Simulation summary

Within SCAN, SrCaSe4 (space group No. 5) (remark: doubtful: it includes the strain energy of another functional's geometry) is found to have an energy of mixing from SrSe2 and CaSe2 in the C2/c structure of 2.204 meV/atom. Within PBE0, Sr3CaSe8 (space group P2) (remark: doubtful: it includes the strain energy of another functional's geometry) is found to have an energy of mixing from SrSe2 and CaSe2 in the C2/c structure of 3.720 meV/atom.